Simulation summary

Q: What does GGA-PBEsol give for SrAlBi2 [P4/mmm]?
A: The formation energy is -0.33 eV per atom.

Task: estimate the MS2 result for PdPbSe [Pca2_1, #29] (remark: doubtful: it includes the strain energy of another functional's geometry).
Answer: formation energy -0.37 eV per atom

Task: estimate the LDA result for YAuO2 [P6_3/mmc, #194] (remark: doubtful: it includes the strain energy of another functional's geometry).
Answer: formation energy -2.46 eV per atom

Q: What does HSE06 give for In3Ga3P4As2 [C222] (1 + 1 superlattice)?
A: The formation energy is -0.39 eV per atom.

Q: What does PET-MAD-S 1.6+D3(BJ) (machine-learned potential) give for ZrCl2Br2 [P2/c, #13]?
A: The formation energy is -2.00 eV per atom.

Experiment gives RuO2 (P42/mnm) a formation enthalpy of -305 kJ/mol.
Q: What does MS-PBEl give for pyrite-type RuO2 (remark: doubtful: it includes the strain energy of another functional's geometry)?
A: The formation energy is -0.84 eV per atom.

Q: What does r²SCAN give for MnCoN2 [P-4m2, #115] (2 + 2 superlattice) (remark: doubtful)?
A: The formation energy is -0.13 eV per atom.

Q: What does rev-vdW-DF2 give for NbMoS4 [R-3m, #166] (2 + 2 superlattice)?
A: The formation energy is -0.96 eV per atom.